| Compound | Case | Theory | Remark | Ground-state intrinsic atomic orbital charge q_IAO of Ga [e] |
|---|---|---|---|---|
| Al₂O₃/Al₀.₂₅Ga₀.₇₅N(0001) | Ga atom (bonded to 3 N at 1.94 to 1.97 Å and 1 S at 2.27 Å; bonded to the added S; 1.5 Å into the Al0.25Ga0.75N from the interface at the N face (000-1) of Al0.25Ga0.75N) at an N dangling bond (backed by three Ga) with S in place of the N (charge 0; 0.5 Å into the Al0.25Ga0.75N from the interface at the N face (000-1) of Al0.25Ga0.75N) in a stack | HSE06 | one small model of the interface; the glass has partly ordered | 0.73 |
| Al₂O₃/GaN(0001) | Ga atom (bonded to 1 H at 1.66 Å and 3 N at 1.92 to 1.94 Å; bonded to the added H; 0.9 Å into the GaN from the interface at the Ga face (0001) of GaN) at an O vacancy with added 2 H (charge +2; 0.9 Å into the amorphous Al2O3 from the interface at the Ga face (0001) of GaN) in a stack | HSE06 | one small model of the interface; the glass has partly ordered | 0.75 |